With r2SCAN+U, we obtain for RbPb2NpBr8 (rubidium lead neptunium bromide) [P2/m] a depth of the opposite-spin VBM below the overall VBM of 0.90 eV and an onset of opposite-spin states above the bottom of the conduction band of 0.03 eV.

Calculations on YRuPdSi2 (yttrium ruthenium palladium silicide) [I-4m2] with r2SCAN (remark: metallic, and in good metals electrons carry most of the heat) yield a κel at 300 K from the Wiedemann–Franz relation of 33 W/m·K, a Pugh's ratio B/G of 1.73, a P-wave velocity VP of 6.28 km/s, a transverse elastic wave velocity vt of 3.59 km/s, a mean sound velocity vm of 3.99 km/s, a Debye temperature of 466 K and a minimum lattice thermal conductivity κ_min of 1.2 W/m·K.

With r2SCAN, we obtain for Sc4ZnAl3 intermetallic [R-3m] an ε″ (interband, 0.5 eV) of 3.0, an ε″ (interband, 0.75 eV) of 8.3, an ε″ (interband, 1 eV) of 11, an ε″ (interband, 1.25 eV) of 17, an ε″ (interband, 1.5 eV) of 39 and an ε″ (interband, 2 eV) of 28.

Calculations on Cs3MgSn2Cl9 (cesium magnesium tin chloride) [P-3m1] with r2SCAN+rVV10 yield an avg. Bader vol. (Cs) of 39.3 Å^3, an avg. Bader vol. (Mg) of 5.5 Å^3, an avg. Bader vol. (Sn) of 20.7 Å^3 and an avg. Bader vol. (Cl) of 32.9 Å^3.

With r2SCAN+rVV10 shifted to the HSE06 gap, we obtain for Rb4HgBi2 [R-3m] a calculated absorption onset energy minus bandgap of 0.60 eV, a direct absorption edge (α = 10 μm⁻¹) of 2.07 eV, a linear absorption coefficient (direct transitions, 589 nm) of 13 per μm and an ideal solar cell efficiency for a 0.5 μm thick absorber with direct absorption only of 18.8 %.

Calculations on Y2MnC4 (yttrium manganese carbide) [P-1] with r2SCAN yield a magnetization M of 0.00 μB/atom.

Calculations on BaCuSn2 intermetallic [Cmmm] with r2SCAN yield a principal EFG component Vzz at the Ba site of -2.67 ×10²¹ V/m², an electric field gradient asymmetry η at the barium nucleus of 0.67, a magnitude of the Ba quadrupole coupling constant of 15.3 MHz, a highest zero-field quadrupole resonance frequency of the Ba nuclei of 8.18 MHz, a principal EFG component Vzz at the Cu site of -1.60 ×10²¹ V/m² and an electric field gradient asymmetry η at the copper nucleus of 0.32.

Calculations on AgZnAl2 intermetallic [P4mm] with r2SCAN yield an optical reflectivity R at 450 nm of 80 %, an optical reflectivity R at 550 nm of 79 %, an optical reflectivity R at 633 nm of 75 % and an optical reflectivity R at 650 nm of 75 %.

Calculations on PaHCl [R-3m] with r2SCAN+rVV10 yield a Fermi-level DOS including spin-orbit effects of 0.72 per eV per atom.

With r2SCAN, we obtain for Sc4TiRu5 intermetallic [P4/mmm] (remark: metallic, and in good metals electrons carry most of the heat) a Pugh's ratio B/G of 2.41, a P-wave velocity VP of 5.78 km/s, a transverse elastic wave velocity vt of 2.99 km/s, a mean sound velocity vm of 3.35 km/s, a Debye temperature of 397 K and a minimum lattice thermal conductivity κ_min of 1.0 W/m·K.

With r2SCAN, we obtain for Rh6CuZn intermetallic [C2/m] an energy width ΔE of the hyperbolic window of 0.00 eV and an average imaginary part of the interband relative permittivity (800–2500 nm) of 81.

With r2SCAN, we obtain for MgScRhO4 (magnesium scandium rhodium oxide) [Imma] a Pugh's ratio B/G of 2.83, a P-wave velocity VP of 7.08 km/s, a transverse elastic wave velocity vt of 3.47 km/s, a mean sound velocity vm of 3.90 km/s, a Debye temperature of 516 K and a minimum lattice thermal conductivity κ_min of 1.5 W/m·K.